First-principles data

[PBEsol] ScAl2In3N6 (P31m): volume = 13.5 A^3/atom
[PET-OMAD-S (machine-learned potential)] Mg5TiIr6 (Immm): lowest Γ-point phonon frequency excluding acoustic modes (imaginary reported as negative) = 64.48 cm⁻¹
[N12] Ag2Cu2TiS4 (I-42m), substitutional antimony impurity at the sulfur site, 1 in every 16 substituted: calculated largest energy gap near the Fermi level = 1.083 eV, calculated gap between the highest occupied and lowest unoccupied levels = 0.000 eV
[r2SCAN+D3(BJ)] BaIrO3 (P6_3mc), (11-20) slab, slab thickness = 11.4 Å: surface energy per unit area = 0.90 J m⁻²
[PBEsol] Ca5ZnIn4, (110) film, about 8 Å thick: E_vac − EF = 3.45 eV
[r2SCAN] MgHgZn2Te4 (P3m1), (11-20) slab, slab thickness = 11.0 Å: surface energy per unit area = 0.22 J m⁻²
[HSE12s] Y6AsSe5 (C2/m), (010) slab, slab thickness = 12.1 Å: E_vac − EF = 2.66 eV
[r2SCAN] Ta2NbWC3 (R3m): cell parameter a = 3.105 Å, c lattice constant = 30.25 Å
[HSE06] MgInAl (I4mm), neutral Mg-on-Al antisite, 27-atom cell, from the pure elements (remark: doubtful: it includes the strain energy of another functional's geometry): E_f = -0.26 eV
[HSEsol] BaIn2Ga (Amm2), (010) slab, slab thickness = 10.1 Å: calculated energy gap = 0.00 eV
[r2SCAN] TaW4Mo4 (I4/mmm), (100) slab, slab thickness = 14.2 Å: near-Fermi-level density of states (DOS, window half-width ≈ 0.2 eV) = 0.778 states/eV per atom
[r2SCAN] CaLa4Te5 (I4/mmm): near-Fermi-level density of states (DOS, window half-width ≈ 0.2 eV) = 0.586 states/eV per atom